Calculated properties

β-phase Si3N4 (0001) surface functionalized with chlorine at 6.0 atoms/nm² and NH at 6.0 groups/nm², etch step (*N)2SiCl2 + HF(g) → (*N)SiCl2F + *NH (HF breaking the Si-N back bond; once the site has reacted with 1 HCl; the site also has a dative bond to *NH2), cell area 1.50 nm² | HSE06-D3(BJ)//r²SCAN+rVV10 with a CCSD(T) cluster correction (remark: r2SCAN+rVV10 missed its lab check on barriers; a barrierless path may exist; includes the relief of any strain from the step before; other bonds change too) | ΔE‡_rev 2.56 eV